Calculated properties

formula, space group, case, functional, remark, surface energy γ [J/m²], experimental value
fcc scandium, -, "(111) surface plane, 8.1 Å thick", r2SCAN meta-GGA, -, 1.3, -
Sc3Al, Pm-3m, "(111) surface, 5.1 Å film", DFT (PBEsol), -, 1.4, -
fcc cobalt metal, -, "(311) surface plane, 13.8 Å thick", MEAM (force field), -, 2.3, "Co (Fm-3m): mean surface energy = 1.95 J/m² (solid-vapour, near melting point)"
D023 HfAl3, I4/mmm, "(100) surface, 8.0 Å film", MACE-MPA-0 (machine-learned potential), -, 1.6, -
cubic InLi, "Pm-3m, cubic", "(110) surface plane, 9.4 Å thick", r2SCAN meta-GGA, -, 0.4, -
orthorhombic NiPt5Ge3Si, "Amm2, orthorhombic", "(010) surface plane, 5.2 Å thick", MACE-MPA-0 (machine-learned potential), -, 1.1, -
Hf2CoNi3Si4, Cm, "(010) surface, 5.6 Å film", PET-OMat-S (machine-learned potential), doubtful: the cell's symmetry or starting geometry may have kept it from a lower structure, 2.1, -
InAg3, I4/mmm, "(100) surface, 8.4 Å film", optB88-vdW, -, 1.0, -